PET-MAD-S 1.6+D3(BJ) (machine-learned potential) predicts that Rb2MgIBr3 [Immm] has a lowest q = 0 optical phonon frequency ν_opt (minus sign if imaginary) of 15.89 cm-1.
DD-r²SCANH gives BeCd6Se7 [R3] a calculated direct band gap of 1.953 eV.
DFT-r2SCAN predicts that AgPb2GaS4 [Pmn2_1] has an average volume per atom of 27 Å³ per atom.
HSE06+D3(BJ) gives Ti3SeTe5 [P3m1] (+4.5% shear, axes [1-100] and [11-20]) a N(E) within ~0.2 eV of E_F of 0.249 states/eV per atom.
r²SCAN+rVV10 gives MnNiV2O7 [C2] (-3% axial strain in the [001] direction) (remark: not the ground state) a total magnetic moment per atom of 0.6 Bohr magnetons per atom.
WC gives Sn4SSe2Te [I-4m2] (remark: doubtful: it includes the strain energy of another functional's geometry) an E_f of -0.4 eV/atom.
DFT-PBEsol predicts that Nb5WCr4 [P4/mmm] has an elastic stiffness c33 of 384.0 GPa, an elastic stiffness c44 of 42.70 GPa, a Poisson's ratio (Voigt–Reuss–Hill average) of 0.367, a polycrystalline longitudinal sound velocity of 5.714 km s⁻¹, a polycrystalline transverse sound velocity of 2.619 km s⁻¹ and a Debye temperature (elastic) of 357.7 K.
DFT (LDA) predicts that CuNi [Pmma] has a calculated bandgap energy of 0.0 eV.